At the r²SCAN+rVV10 level, the reaction HfI4 → HfI3* + I* at a full inhibitor layer of butanethiol (bound by BuSH → C4H9S* + ½ H2; 6.1 per nm²) on bare (111) face of copper (1.48 nm² periodic slab model) (remark: an inhibitor lifts off the surface, over an unknown barrier; an unconfirmed saddle; includes a rearrangement of the surface; the inhibitors move aside, over an unknown barrier) shows a Bader partial charge on the reacting Cu atom in the transition-state structure of 0.07 e, a Bader partial charge on the reacting Hf atom in the transition-state structure of 2.04 e and a Bader partial charge on the reacting I atom in the transition-state structure of -0.55 e.